Computed values

Within r2SCAN, the recoil ejection of Cl from the surface of initially clean Si(100)-p(2×2) (asymmetric dimers) with 8.5 Cl/nm² added (topmost Cl, bonded to 1 surface Si atom, initial velocity along the outward normal, 1.18 nm² supercell, T = 0 K) (remark: Bader's method divides the host's own bonds unreliably) is found to have a mean partial charge from Bader analysis on the silicon attached to it before momentum transfer of 2.02 e.